First-principles data

r²SCAN run on Hf3Co2Ru intermetallic (P4/mmm) finished: Co-site Vzz = -0.10 ×10²¹ V/m², Co-site field-gradient asymmetry parameter = 0.00, Co quadrupolar coupling constant CQ (absolute value) = 1.03 MHz, highest Co NQR frequency = 0.220 MHz
r2SCAN+rVV10 run on Rb8Au3Br4Cl (R-3m) finished: Cl-site Vzz = 0.092 ×10²¹ V/m², Cl-site field-gradient asymmetry parameter = 0.00, Cl quadrupolar coupling constant CQ (absolute value) = 0.181 MHz, highest Cl NQR frequency = 0.091 MHz
r²SCAN run on LiAm2O3 (lithium americium oxide) (Immm) finished: Li-site Vzz = -0.45 ×10²¹ V/m², Li-site field-gradient asymmetry parameter = 0.98, Li quadrupolar coupling constant CQ (absolute value) = 0.434 MHz, highest Li NQR frequency = 0.249 MHz
r2SCAN+rVV10 run on RbCrP2Se4S3 (C2) finished: Rb-site Vzz = 3.25 ×10²¹ V/m², Rb-site field-gradient asymmetry parameter = 0.62, Rb quadrupolar coupling constant CQ (absolute value) = 10.5 MHz, highest Rb NQR frequency = 5.57 MHz, Cr-site Vzz = -0.42 ×10²¹ V/m², Cr-site field-gradient asymmetry parameter = 0.08
r²SCAN run on Y2Sc3S4 (yttrium scandium sulfide) (P-3m1) finished: Y-site Vzz = -0.85 ×10²¹ V/m², Y-site field-gradient asymmetry parameter = 0.00
r²SCAN run on Ag2Ru2O7 (silver ruthenium oxide) (C2/m) finished: Ag-site Vzz = -2.77 ×10²¹ V/m², Ag-site field-gradient asymmetry parameter = 0.32, Ru-site Vzz = -10.5 ×10²¹ V/m², Ru-site field-gradient asymmetry parameter = 0.20, Ru quadrupolar coupling constant CQ (absolute value) = 116 MHz, highest Ru NQR frequency = 34.7 MHz
r2SCAN+rVV10 run on Sc4BBr6 (Pbam) finished: B-site Vzz = -0.21 ×10²¹ V/m², B-site field-gradient asymmetry parameter = 0.44, B quadrupolar coupling constant CQ (absolute value) = 0.207 MHz, highest B NQR frequency = 0.107 MHz
r²SCAN run on Sr2Pd4In5 intermetallic (Fmmm) finished: Sr-site Vzz = 5.50 ×10²¹ V/m², Sr-site field-gradient asymmetry parameter = 0.49, Sr quadrupolar coupling constant CQ (absolute value) = 40.5 MHz, highest Sr NQR frequency = 6.62 MHz, Pd-site Vzz = -3.32 ×10²¹ V/m², Pd-site field-gradient asymmetry parameter = 0.12
r²SCAN run on Ba2Sr3InAl5 (P-6m2) finished: Ba-site Vzz = -3.36 ×10²¹ V/m², Ba-site field-gradient asymmetry parameter = 0.00, Ba quadrupolar coupling constant CQ (absolute value) = 19.2 MHz, highest Ba NQR frequency = 9.58 MHz, In-site Vzz = 4.67 ×10²¹ V/m², In-site field-gradient asymmetry parameter = 0.00
r²SCAN run on ZnTaNbO6 (zinc tantalum niobium oxide) (P-31c) finished: O-site Vzz = 3.45 ×10²¹ V/m², O-site field-gradient asymmetry parameter = 0.25, O quadrupolar coupling constant CQ (absolute value) = 2.13 MHz, highest O NQR frequency = 0.632 MHz
r²SCAN run on FePd2 intermetallic (I4/mmm) finished: Fe-site Vzz = 2.96 ×10²¹ V/m², Fe-site field-gradient asymmetry parameter = 0.00, Pd-site Vzz = 3.60 ×10²¹ V/m², Pd-site field-gradient asymmetry parameter = 0.00, Pd quadrupolar coupling constant CQ (absolute value) = 57.5 MHz, highest Pd NQR frequency = 17.3 MHz
r²SCAN run on Zr2PtZn intermetallic (Amm2) finished: Zn-site Vzz = 3.80 ×10²¹ V/m², Zn-site field-gradient asymmetry parameter = 0.53, Zn quadrupolar coupling constant CQ (absolute value) = 11.2 MHz, highest Zn NQR frequency = 3.20 MHz
r²SCAN run on Fe3AgN (iron silver nitride) (Pm-3m) finished: Fe-site Vzz = -3.65 ×10²¹ V/m², Fe-site field-gradient asymmetry parameter = 0.00, Ag-site Vzz = 0.00 ×10²¹ V/m², N-site Vzz = 0.00 ×10²¹ V/m²
r²SCAN run on Y2MnC4 (P-1) finished: Mn-site Vzz = 7.88 ×10²¹ V/m², Mn-site field-gradient asymmetry parameter = 0.40, Mn quadrupolar coupling constant CQ (absolute value) = 62.9 MHz, highest Mn NQR frequency = 18.3 MHz
r²SCAN run on Y8NSe3S4 (R-3m) finished: N-site Vzz = -0.17 ×10²¹ V/m², N-site field-gradient asymmetry parameter = 0.00, N quadrupolar coupling constant CQ (absolute value) = 0.085 MHz, highest N NQR frequency = 0.064 MHz, Se-site Vzz = -3.09 ×10²¹ V/m², Se-site field-gradient asymmetry parameter = 0.81
r²SCAN run on Ti6RhAl2 intermetallic (P-62m) finished: Rh-site Vzz = 14.3 ×10²¹ V/m², Rh-site field-gradient asymmetry parameter = 0.08, Al-site Vzz = 3.07 ×10²¹ V/m², Al-site field-gradient asymmetry parameter = 0.04, Al quadrupolar coupling constant CQ (absolute value) = 10.9 MHz, highest Al NQR frequency = 3.27 MHz